First-principles data

the unimolecular gas-phase decomposition of In(SiH₃) to In + SiH₃ was studied in CCSD(T)//ωB97X-D3(BJ) (remark: not checked against measurements), where its bond dissociation energy (BDE) at 0 K equals 2.02 eV.
wurtzite AlN with 16.7% Zn and 16.7% Ti on the cation sublattice ((0001) epitaxial film, +1% biaxial strain, alloy modeled by one Al₃₂Zn₈Ti₈N₄₈ SQS) was studied in PBEsol (remark: the same calculation in r2SCAN+rVV10 missed its lab check), where its ε∞,⊥ equals 5.81 and its εzz^∞ (z ∥ c) equals 6.21.
An O atom (bonded to 1 In and 3 Zn at 1.93 to 2.16 Å) in a-In–Ga–Zn–O with cation ratio In:Ga:Zn = 1:1:4 (pristine, quenched model 2) was studied in r²SCAN with semicore states (remark: such values missed their lab check; a learned potential made the glass), where its ¹⁷O quadrupolar coupling constant C_Q equals -1.97 MHz.
Within r2SCAN, HfO₂ (polar orthorhombic, No. 29) doped with La and Mo on 6.25% and 3.12% of the cation sites respectively (fully relaxed at zero stress, one Hf₂₉La₂MoO₆₄ special quasirandom structure, uniform switching path that exchanges the polar and spacer layers) (remark: not checked against measurements; another path to the same state is lower) is found to have an energy barrier for polarization reversal of 50.0 meV per formula unit.
Within r²SCAN+rVV10, GaN, layered hexagonal, buckling suppressed by constraint, Er dopant on 33.3% of cation sites (zero external stress, random alloy modelled by one Ga₃₂Er₁₆N₄₈ SQS) is found to have a cell volume normalized per cation site of 25.63 Å³ and a ratio of the c to the a lattice parameter of 1.351.
3-hexyne adsorbed on Si(100)-(2×1), with one OH and one H on each dimer, and every OH on the same side of the row (coverage 0.85 per nm², intact) was studied in r²SCAN+rVV10 (remark: at best metastable, as a reacted form is lower in r2SCAN+rVV10), where its shortest nonbonded C···H distance between adsorbate C and surface H equals 2.14 angstrom.
Within LAK, B2 RuAl (space group Pm-3m) (r2SCAN structure) is found to have a resistivity–mean free path product, constant-λ approximation of 5.59 ×10⁻¹⁶ Ω m².
Al on Si's site next to interstitial Cu in α-quartz SiO2 (space group P3221) (charge +1, spin 1/2, about C1 symmetry) was studied in HSE06, where its spin population summed over all Al atoms equals 0.00 electrons, its spin population summed over all Cu atoms equals 0.77 electrons, its spin population summed over all O atoms equals 0.23 electrons and its spin population summed over all Si atoms equals 0.01 electrons.
The reaction RuO4 → RuO4* (between the inhibitors) at a full inhibitor layer of benzotriazole (bound by benzotriazole → C6H4N3* + ½ H2; 4.7 per nm²), less one molecule per cell, on clean Cu(111) surface (lateral cell area 1.48 nm², under 10 Pa of gas) was studied in transition-state theory on r²SCAN+rVV10 (remark: not checked against measurements; from a constrained structure, not a true saddle; the adsorbed precursor is ionized, so this holds only at about one per cell; the inhibitors move aside, over an unknown barrier; the top may be a constrained point on the way into the layer; with estimated vibrations), where its log10 of net reaction events per site per second at 150 °C, disregarding competing reactions equals 4.3, its log10 of net reaction events per site per second at 250 °C, disregarding competing reactions equals 4.1 and its log10 of net reaction events per site per second at 350 °C, disregarding competing reactions equals 3.8.
the isolated neutral B–Ne diatomic system (lowest state found, referenced to the free atoms) was studied in scalar-relativistic CCSD(T) (remark: not checked against measurements; less sure, as one determinant describes the pair poorly), where its interatomic potential at 0.35 Å equals 410.5 eV.
MoSi₂ (C11b), (103)[010] symmetric tilt GB, Cl on Si site (one solute per 0.99 nm² of boundary area) was studied in PBEsol (remark: not checked against measurements), where its Rice-Wang change in work of separation per solute atom, solute left in its as-cleaved position (negative if embrittling) equals -3.10 eV.
Within r²SCAN-D4//ωB97X-D3(BJ), gaseous Mo(NtBu)(NH2)2 (name: diamido(tert-butylimido)molybdenum) (remark: not checked against measurements) is found to have a vertical detachment energy of the anion of 0.64 eV.